Formula, Space group, System, Theory, Remark, Result
O diffusion along the Σ7 (0001) twist grain boundary in hcp Ru, -, -, r2SCAN, this method missed its lab check, "Ea along [3-1-20], with any defect formation energy included 1.33 eV; Ea along [-15-40], with any defect formation energy included 1.33 eV; activation energy in the easiest direction minus the bulk value 0.19 eV; difference between grain-boundary and bulk activation energies plus segregation energy (lowest-barrier direction) -1.03 eV"
"first transition state in the aqueous cleavage of the Si-O bond of Si-OH at a corner of the cube Si8O12, whose other corners bear H (a cluster model of SiO2) by OH⁻", -, "3 further explicit waters, etchant at 1 mol/L, associative path; at this point: Si-O forms and H transfer", B3LYP-D4/C-PCM, -, Si–O distance to the leaving group 1.637 Å; magnitude of the imaginary vibrational frequency 192 cm-1; bond-forming Si–O distance 2.445 Å; bond angle between the attacking and departing groups 77 degrees
2H-phase WS2 (P63/mmc) with 4.17% Mn-for-W substitution (dopant concentration 7.7×10²⁰ cm⁻³), -, "3D bulk layered phase, charge-neutral ordered dopants, undoped r2SCAN+rVV10 cell, mm2 dopant site, no spin-orbit", LAK on r2SCAN+rVV10 geometries, "not checked against measurements; another form is close in energy, and other methods may prefer it; one dopant per cell can't show mixed charge states", number of free charge carriers in the host bands per impurity atom 0.00
4H-SiC, P63mc, "As-for-Si substitution complexed with a vanadium-for-Si substitution, 4H, charge state +1, S = 1/2, hexagonal and quasi-cubic Si sites, approximately Cs symmetry", r2SCAN on HSE06 geometries, -, summed spin population Σρ(As) 0.02 electrons; summed spin population Σρ(C) -0.04 electrons; summed spin population Σρ(Si) 0.06 electrons; summed spin population Σρ(V) 0.96 electrons